DFT results

When a surface Rh atom (bonded to 9 Rh, and to N of the adsorbate; 0.1 Å above the adsorbate-free surface's top heavy atom) beside reacted SiH(NMe2)3 (split into C6H18N3Si (on Rh) and H (on Rh)) on bare Rh(111) (coverage 1.01 per nm²) is calculated with PBEsol ΔSCF on r2SCAN+rVV10 geometries (remark: its lab check passed, but had no case like this; other products may be lower), the binding energy of the Rh 3d5/2 photoemission line (zero at the Fermi level, calibrated using one measured line) is 307.13 eV and the Rh 3d5/2 CLS relative to the substrate component is -0.08 eV.